First-principles data

When a freestanding rutile-type TiO2 (P42/mnm) nanosheet with (001) faces and a thickness of 10 cation layers (2 by 2 cell, each surface having taken up 8 H2O for every 84 Å²) is calculated with LDA on r2SCAN+rVV10 geometries (remark: not checked against measurements; these methods wrongly put other TiO2 phases below rutile), the energy above the bulk rutile polymorph (P42/mnm) plus free H2O at 0 K is -201.6 meV per cation.